DFT results

Q: What does PBE0-D3(BJ) give for the gas-phase reaction BH3 + H2S → BH2(SH) + H2 (remark: not checked against measurements)?
A: The reaction enthalpy change, ΔH_rxn (298 K) is -93.8 kJ mol⁻¹ and the reaction entropy change at 298 K, 1 bar is -18 J/(mol K).

Task: estimate the LAK on r2SCAN geometries result for an O atom (bonded to 1 In and 3 Zn at 1.94 to 2.11 Å) in InGaZnO4 (amorphous, quench rate = 3 K/ps) (defect-free, melt-quenched sample 7) (remark: such values missed their lab check; a learned potential made the glass).
Answer: C_Q(¹⁷O) -1.76 MHz